Calculated properties

Q: What does r2SCAN+rVV10 give for a single S adatom on Mg(0001)?
A: The adatom–Mg bond length (shortest) at the most stable site is 2.40 Å, the height h at the preferred adsorption site, above the top atom of the clean surface is 1.50 Å, the Hirshfeld spin moment (absolute value) of the adsorbed atom at its global-minimum adsorption site is 0.00 μ_B and the energy cost of moving from the fcc to the hcp hollow is -0.150 eV.